Computed values

## MoSeTe (space group P63mc)
rVV10 results
wavenumber of the lowest-lying optical phonon at the Brillouin zone centre (negative if imaginary): 23.46 cm⁻¹

## Bi2Sb4Se3Te6 (space group C2/m), sheet, 1 layer
PBEsol+D3(BJ) results
EA: 4.19 eV

## ordered WS0.5Se1.5 (space group P3m1), neutral Se vacancy (site 2 of 3), 24-atom cell, μi = μi(pure element)
PBE+D3(BJ) results
E_form: 3.14 eV

## HfZrCl8 (space group P2)
rVV10 results
remark: doubtful: it includes the strain energy of another functional's geometry
formation enthalpy: -2.03 eV per atom

## HfPtGe2(100) surface (space group Pmn2_1), 5.7 Å thin film
PBEsol results
average nearest-neighbor distance: 2.592 Å
z_max − z_min of the slab's atomic positions: 4.443 Å
shortest nearest-neighbor distance: 2.404 Å

## CaMoO4, (001) slab, thickness ≈ 8 Å, Se substituted for the outermost O
HSE06@PBE results
ionization potential: 6.19 eV

## Ge5Si(11-20) surface (space group P3m1), H-capped slab of thickness 8.1 Å
RPBE results
remark: doubtful: it includes the strain energy of another functional's geometry
surface formation energy with respect to the bulk and H2 molecules: 0.297 J/m^2

## K3TaNb2O9 (space group Amm2), neutral H interstitial, 30-atom cell
HSE06 results
remark: doubtful
M_tot per cell: 0.250 μ_B
highest spin magnetic moment among all atomic sites: 0.053 μ_B

## ordered Ge0.5SiSn0.5C(100) surface (space group I-4m2), 5.2 Å thin film
PBEsol results
remark: doubtful: the cells may differ in a second way, such as a distortion that only some of them made, so their differences needn't come from the stated change
density of states within about 0.2 eV of the Fermi energy: 0.517 states/eV per atom

## Zn2Cd4Se3Te3 (space group Cm)
PET-MAD-S 1.6 (machine-learned potential) results
volume: 29.7 Å^3/atom

## Ta2Co(101) surface (space group I4/mcm), 3.9 Å thin film
PET-OMat-S (machine-learned potential) results
surface energy σ: 2.66 J/m^2

## Ag2CuSn(010) surface (space group P2_1/m), 4.5 Å thin film
PBEsol results
surface energy σ: 0.86 J/m^2

## rock salt RbBr(110) surface (space group Fm-3m), 9.9 Å thin film
LDA results
calculated lowest direct band-gap energy E_dir: 3.556 eV
measured: bulk RbBr (rocksalt, Fm-3m): band gap 7.4 eV

## ordered In0.25Ga0.75Se0.5S0.5 (space group P3m1)
PBE+D3(BJ) results
lattice constant a: 3.755 Å
lattice parameter c: 15.90 Å

## BaNiSe2 (space group R-3m), As substituting for Se, 1-in-16 replacement
PBEsol results
substitution energy E_sub: 1.01 eV

## ordered Si0.125Ge0.875 (space group R3)
PBE results
volume: 21.5 Å^3/atom

## Zr3MoN4(11-20) surface (space group P-6m2), 6.2 Å thin film
r2SCAN results
electron work function: 3.68 eV

## ordered Ta0.5Nb0.5(010) surface (space group Cmme), 9.4 Å thin film
PBE results
density of states within about 0.2 eV of the Fermi energy: 1.441 states/eV per atom

## chalcopyrite CuGaSe2 (space group I-42d)
PBEsol results
highest Gamma-point phonon wavenumber of the calculated cell: 243.7 cm⁻¹

## ZrSiO4 (space group C2)
PBE results
calculated band gap: 4.87 eV
measured: ZrSiO4 (body-centred tetragonal, I41/amd): band gap 6.5 eV (approximate)

## chalcopyrite MgSiAs2(110) surface, 8.4 Å thin film
HSE06@PBE results
ionization potential: 5.59 eV

## ordered AlP0.375As0.625 (space group Pm), neutral antisite Al on the As sublattice (site 3 of 5), calculated in a cell of 32 atoms
SCAN results
remark: doubtful
M_tot per cell: 0.222 μ_B
highest spin magnetic moment among all atomic sites: 0.021 μ_B

## IrNiSi2 (space group Pmm2), (110) surface, 4.5 Å film
PBEsol results
electron work function: 5.10 eV

## NiAg2Cu2Al5(010) surface (space group Cm), 8.2 Å thin film
PBEsol results
calculated band gap: 0.00 eV

## TiO2 (space group C2221)
HSEsol results
calculated largest spacing between adjacent energy levels near the Fermi level: 4.824 eV
calculated highest occupied to lowest unoccupied eigenvalue gap: 4.824 eV
measured: TiO2 (phase not stated): band gap 3.1 eV (approximate)

## TiNbCN (space group P-1), neutral antisite Ti on the Nb sublattice, 32-atom cell, μi = μi(pure element)
vdW-DF-C09 results
remark: doubtful: it includes the strain energy of another functional's geometry
E_form: -1.07 eV

## SrNiO2(001) surface (space group Cmcm), 3.7 Å thin film
PET-OMat-S (machine-learned potential) results
surface energy σ: 0.83 J/m^2

## MnNbAs2(11-20) surface (space group P-3m1), 3.4 Å thin film
PBEsol results
surface energy σ: 1.15 J/m^2

## CdTeMoO6 (space group P-42_1m), ultrathin sheet, 1-layer-thick film
HSE06@PBE results
calculated band gap: 4.65 eV
measured: bulk CdTeMoO6 (tetragonal, P-421m): band gap 3.59 eV

## NiCu6 (space group C2/m), (100) surface, 8.3 Å film
LDA results
density of states within about 0.2 eV of the Fermi energy: 0.426 states/eV per atom

## BaCdAlSi2 (space group P3m1), neutral Si vacancy (next to 1 Al and 3 Cd), calculated in a cell of 30 atoms
PBE results
average outward displacement of the defect's nearest neighbors: -0.133 Å
maximum change in position of a host atom: 0.219 Å

## fcc Co(110) surface, 11.2 Å thin film
PBE results
density of states within about 0.2 eV of the Fermi energy: 1.212 states/eV per atom
spin polarization around the Fermi energy: -73.95 %
highest spin magnetic moment among all atomic sites: 1.834 μ_B